DFT results

[PBE] HfSn2, (0001) film, about 13 Å thick: a = 5.536 Å, lattice constant b = 9.589 Å, mean nearest-neighbour distance = 2.976 Å, z_max − z_min of the atomic positions = 10.56 Å